First-principles data

According to r²SCAN, the (11-20) surface of Mg2YPd4Al (space group R-3m) (11.3 Å thick) has a vacuum work function of 3.94 eV. According to PBEsol, the (10-10) surface of Mg3Y3Pt2Al (space group P-62m) (19.3 Å thick) has a vacuum work function of 3.25 eV. According to optB88-vdW, the (001) surface of CaPdAs2 (space group Cmcm) (9.3 Å thick) has a vacuum work function of 4.17 eV. According to GAM, a (001) film of MgIn8 (~10 Å thick, outermost In replaced by Ga) (remark: doubtful) has a vacuum work function of 3.86 eV.